Compound & Space group & System & Functional & Remark & Result \\
\hline
monoclinic InAlPAs & No. 8 & (010) surface, 10.2 Å film & DFT-r2SCAN & - & CBM depth below vacuum 4.20 eV \\
C15 TaV2 & No. 227 & sodium-on-tantalum substitution (Na_{Ta}), 1 in 8 & DFT (LDA) & doubtful & electronic density of states near the Fermi level (within about 0.4 eV) 1.212 states/eV per atom \\
trigonal TiSn2S2Se4 & No. 164 & chlorine-on-selenium substitution (Cl_{Se}) (next to 3 Ti), 1 in 16 & r²SCAN+D3(BJ) & doubtful & cell spin magnetic moment 1 μB \\
orthorhombic AgCu7 & No. 65 & neutral silver-on-copper antisite (Ag_{Cu}) (site 2 of 3), 32-atom cell & HSE12 & - & electronic density of states near the Fermi level (within about 0.4 eV) 0.203 states/eV per atom \\
tetragonal LiMnSb & No. 129 & - & DFT-PBEsol & - & largest local spin magnetic moment μ_spin 3.778 μB \\
monoclinic NbWMoSe6 & No. 8 & - & rev-vdW-DF2 & doubtful: it includes the strain energy of another functional's geometry & enthalpy of formation -0.70 eV atom⁻¹ \\
Rb2TiBrCl5 & I4mm & - & DFT-HSE06 & - & theoretical bandgap 3.19 eV \\
LaZnPS & R-3m & (11-20) surface, 4.3 Å film & DFT-HSE06 & - & average nearest-neighbor distance ⟨d_NN⟩ 2.495 Å; film thickness (nucleus to nucleus) 2.841 Å; shortest interatomic distance 2.310 Å \\